Task: estimate the optB88-vdW//rev-vdW-DF2 result for the reaction RuCp2* → Ru(Cp)* + (Cp)* on Al-terminated RuAl(100) precovered with 3.1 CH3CH(CH2)CH3 per nm² (1.61 nm² cell) (remark: the same calculation in rev-vdW-DF2 missed its lab check on clean surfaces' barriers; DFT didn't follow the whole path; the clean surface's value is doubtful).
Answer: change in apparent activation energy relative to the clean surface, both measured from the gas phase 0.84 eV

Task: estimate the r2SCAN on r2SCAN+rVV10 geometries result for a Cl atom (bonded to Hf of the surface) of reacted SiMe3Cl (split into C3H9Si (on O) and Cl (on Hf)) on pristine surface of amorphous HfO2 (coverage 0.84 per nm²) (remark: one small patch, and a learned potential made the glass; other products may be lower).
Answer: net Bader charge of the chlorine atom in the ground state -0.67 e, net Bader charge of the core-ionized chlorine atom, core-hole charge included 0.07 e and Bader electrons gained by the adsorbate upon core-hole creation (overestimates the charge transfer) 0.23

Q: What does HSE06 on r2SCAN geometries give for an O atom (bonded to 3 In and 1 Ga; to 3 In without the defect; 3.81 Å from the defect) at an O vacancy (charge +2; the missing O was bonded to 3 In and 1 Ga; nearest metals In at 2.4 Å, Ga at 2.5 Å, In at 2.5 Å, In at 2.6 Å and Ga at 3.3 Å) in In-Ga-O in the amorphous phase (In:Ga at. ratio 2:1) (remark: such values missed their lab check; a learned potential made the glass; includes a lasting rearrangement of the glass)?
A: The ¹⁷O quadrupolar coupling constant C_Q is 4.02 MHz.

Task: estimate the ωB97M-V/SMD//B3LYP-D4 with no outer waters result for the neutral complex [Ru(C2H4NO2)2(H2O)2] in water (octahedral, singlet, ligand bound by 2 amine N and 2 carboxyl O; ligand, in any protonation state: glycinate).
Answer: q_IAO(Ru) 0.79 e, mean intrinsic atomic orbital charge per glycinate ligand -0.54 e, mean IAO fragment charge per aquo ligand 0.14 e and intrinsic atomic orbital (IAO) charge of the most positive hydrogen 0.431 e